DFT results

BaLu2F8 [I-4m2, tetragonal] by DFT (PBE) => crystallographic density D_x 5.60 g/cm3, decomposition energy ΔE_d (compound minus competing phases) 298 meV atom⁻¹, cohesive energy per atom 5.48 eV atom⁻¹
Ca2Zn2TiN4 [R-3m, rhombohedral] by r2SCAN meta-GGA => crystallographic density D_x 4.86 g/cm3, decomposition energy ΔE_d (compound minus competing phases) 77 meV atom⁻¹, cohesive energy per atom 4.39 eV atom⁻¹
silicon diphosphate [P63/m, hexagonal] by r2SCAN meta-GGA => crystallographic density D_x 2.89 g/cm3, decomposition energy ΔE_d (compound minus competing phases) 6 meV atom⁻¹, cohesive energy per atom 5.63 eV atom⁻¹ [experiment: SiP2O7 (AIII, monoclinic, P21/c): density 3.046 g/cm³ (single crystal, X-ray density, X-ray diffraction)]
Li2TiGeO5 [P4/nmm, tetragonal] by r2SCAN meta-GGA => crystallographic density D_x 3.69 g/cm3, decomposition energy ΔE_d (compound minus competing phases) 1 meV atom⁻¹, cohesive energy per atom 5.41 eV atom⁻¹
Fe2AlB2 MAB phase by r2SCAN meta-GGA => crystallographic density D_x 5.88 g/cm3, decomposition energy ΔE_d (compound minus competing phases) -64 meV atom⁻¹, cohesive energy per atom 5.37 eV atom⁻¹, electronic density of states at the Fermi level N(E_F) 0.13 per eV per atom
YMg3As3 [R3m] by r2SCAN+rVV10 => crystallographic density D_x 3.86 g/cm3, decomposition energy ΔE_d (compound minus competing phases) 58 meV atom⁻¹, cohesive energy per atom 3.73 eV atom⁻¹
tin(II) oxide [P63/m, hexagonal] by DFT (PBE) => crystallographic density D_x 5.17 g/cm3, decomposition energy ΔE_d (compound minus competing phases) 120 meV atom⁻¹, cohesive energy per atom 4.29 eV atom⁻¹ [experiment: SnO (P4/nmm): cohesive energy 833 kJ/mol, or 4.32 eV per atom (heats of formation); SnO (cubic or tetragonal): density 6.446 g/cm³]
CsAgO [I4/mmm, tetragonal] by r2SCAN meta-GGA => crystallographic density D_x 5.23 g/cm3, cohesive energy per atom 3.00 eV atom⁻¹ [experiment: CsAgO (KAgO type, I-4): density 5.1 g/cm³ (directly measured density)]
cadmium selenite [R3c, rhombohedral] by r2SCAN meta-GGA => crystallographic density D_x 5.73 g/cm3, cohesive energy per atom 3.47 eV atom⁻¹
Mn4CuZnAl2 [P4/mmm] by r2SCAN meta-GGA => crystallographic density D_x 5.97 g/cm3, decomposition energy ΔE_d (compound minus competing phases) 64 meV atom⁻¹, cohesive energy per atom 3.33 eV atom⁻¹, electronic density of states at the Fermi level N(E_F) 0.47 per eV per atom
LiB6S3 [C2/m, monoclinic] by DFT (PBE) => crystallographic density D_x 2.40 g/cm3, decomposition energy ΔE_d (compound minus competing phases) 18 meV atom⁻¹, cohesive energy per atom 5.22 eV atom⁻¹
VWRh6B2 [Fm-3m, cubic] by r2SCAN meta-GGA => crystallographic density D_x 10.98 g/cm3, decomposition energy ΔE_d (compound minus competing phases) 341 meV atom⁻¹, cohesive energy per atom 5.85 eV atom⁻¹, electronic density of states at the Fermi level N(E_F) 0.73 per eV per atom
Rh3H8 [Pm-3m, cubic] by r2SCAN meta-GGA => crystallographic density D_x 7.11 g/cm3, decomposition energy ΔE_d (compound minus competing phases) -23 meV atom⁻¹, cohesive energy per atom 3.21 eV atom⁻¹, electronic density of states at the Fermi level N(E_F) 0.29 per eV per atom
Na2MgCl4 [Pbam, orthorhombic] by DFT (PBE) => crystallographic density D_x 2.18 g/cm3, decomposition energy ΔE_d (compound minus competing phases) 13 meV atom⁻¹, cohesive energy per atom 3.20 eV atom⁻¹
Ag3VSe4 [P-43m, cubic] by DFT (PBE) => crystallographic density D_x 4.79 g/cm3, decomposition energy ΔE_d (compound minus competing phases) -24 meV atom⁻¹, cohesive energy per atom 3.28 eV atom⁻¹
LuAlB8 [Cmmm, orthorhombic] by DFT (PBE) => crystallographic density D_x 4.88 g/cm3, decomposition energy ΔE_d (compound minus competing phases) 202 meV atom⁻¹, cohesive energy per atom 5.86 eV atom⁻¹, electronic density of states at the Fermi level N(E_F) 0.16 per eV per atom
Li2Mg(CO3)2 [P-1] by r2SCAN meta-GGA => crystallographic density D_x 2.56 g/cm3, decomposition energy ΔE_d (compound minus competing phases) 14 meV atom⁻¹, cohesive energy per atom 5.47 eV atom⁻¹
ordered Na0.5Li0.5N3 [C2/m, monoclinic] by r2SCAN meta-GGA => crystallographic density D_x 1.93 g/cm3, decomposition energy ΔE_d (compound minus competing phases) 37 meV atom⁻¹, cohesive energy per atom 4.06 eV atom⁻¹
TlScZrS6 [C2/m, monoclinic] by r2SCAN meta-GGA => crystallographic density D_x 4.40 g/cm3, decomposition energy ΔE_d (compound minus competing phases) 31 meV atom⁻¹, cohesive energy per atom 4.59 eV atom⁻¹
Sc3V2Si4 [P21/c, monoclinic] by DFT (PBE) => crystallographic density D_x 3.98 g/cm3, cohesive energy per atom 5.30 eV atom⁻¹, electronic density of states at the Fermi level N(E_F) 0.76 per eV per atom
CaBiF7 [P21/m, monoclinic] by r2SCAN meta-GGA => crystallographic density D_x 4.79 g/cm3, cohesive energy per atom 3.92 eV atom⁻¹
HgCdAsBr2 [P21/c] by r2SCAN+rVV10 => crystallographic density D_x 6.57 g/cm3, decomposition energy ΔE_d (compound minus competing phases) 49 meV atom⁻¹, cohesive energy per atom 2.20 eV atom⁻¹
NaOsMoO6 [P3, trigonal] by r2SCAN+U => crystallographic density D_x 5.76 g/cm3, decomposition energy ΔE_d (compound minus competing phases) 120 meV atom⁻¹
CsTlSn2Po6 [P1] by r2SCAN meta-GGA => crystallographic density D_x 6.91 g/cm3, decomposition energy ΔE_d (compound minus competing phases) 42 meV atom⁻¹, cohesive energy per atom 2.52 eV atom⁻¹
Ti5MoSi4 [P4/m, tetragonal] by r2SCAN meta-GGA => crystallographic density D_x 4.99 g/cm3, cohesive energy per atom 5.56 eV atom⁻¹, electronic density of states at the Fermi level N(E_F) 0.47 per eV per atom
α-chromium(III) oxyhydroxide [R3m, rhombohedral] by r2SCAN+U => crystallographic density D_x 4.06 g/cm3 [experiment: CrO(OH) (bracewellite, Pnma): density 4.286 g/cm³ (X-ray density)]
cadmium(II) telluride [Pm-3n, cubic] by r2SCAN+rVV10 => crystallographic density D_x 4.60 g/cm3, decomposition energy ΔE_d (compound minus competing phases) 153 meV atom⁻¹, cohesive energy per atom 2.28 eV atom⁻¹ [experiment: CdTe (F-43m): density 5.854 g/cm³ (given as specific gravity), cohesive energy 96 kcal/mol (four-coordinate structure)]
Sr3Fe2O5F2 [I4/mmm, tetragonal] by r2SCAN+U => crystallographic density D_x 5.05 g/cm3, decomposition energy ΔE_d (compound minus competing phases) 19 meV atom⁻¹
Li2SrBe(PO4)2 [P-1], no spin by r2SCAN meta-GGA => crystallographic density D_x 3.45 g/cm3, cohesive energy per atom 5.50 eV atom⁻¹
ThCr2Si2-type ScCo2Si2 by r2SCAN meta-GGA => crystallographic density D_x 5.43 g/cm3, decomposition energy ΔE_d (compound minus competing phases) -59 meV atom⁻¹, cohesive energy per atom 5.28 eV atom⁻¹, electronic density of states at the Fermi level N(E_F) 0.42 per eV per atom
vanadium(II) sulfide [I41md, tetragonal] by DFT (PBE) => crystallographic density D_x 5.21 g/cm3, decomposition energy ΔE_d (compound minus competing phases) 88 meV atom⁻¹, cohesive energy per atom 5.11 eV atom⁻¹, electronic density of states at the Fermi level N(E_F) 0.91 per eV per atom [experiment: VS (phase not stated): density 4.89 g/cm³ (specific gravity)]
SrSi(PO4)2 [C2/m] by r2SCAN meta-GGA => crystallographic density D_x 3.63 g/cm3, decomposition energy ΔE_d (compound minus competing phases) -4 meV atom⁻¹, cohesive energy per atom 5.81 eV atom⁻¹